First-principles data

Crystal, Space group, Theory, Theoretical band gap [eV]
Zn2SnSb3, Cc, HSE06, 0.00
CsEuBrCl2, P4/mbm, HSE06, 3.19
Mg2Pd3Sn, Cmmm, HSE06, 0.00
Rb2ZnSnTe4, I-42m, HSE06, 1.44